DFT results

BEEF-vdW run on Al₂CoPt in P1 (remark: doubtful: it includes the strain energy of another functional's geometry) finished: E − E(P21 ordering) = -1.114 meV per atom
r²SCAN run on Cr₅V₃ in P4/mmm, (110) biaxial strain, ε = +2% finished: volume = 12.1 Å³/atom
r²SCAN run on O₁₂Sr₄TiZr₃ in P4/mmm, at p = 2 GPa finished: computed direct band gap = 2.616 eV
HLE17 run on BaCa₂Se₈Sr in P422, cell parameters taken from BaSrCa₂Te₈ finished: m_h* (harmonic average over directions) = 0.703 m_e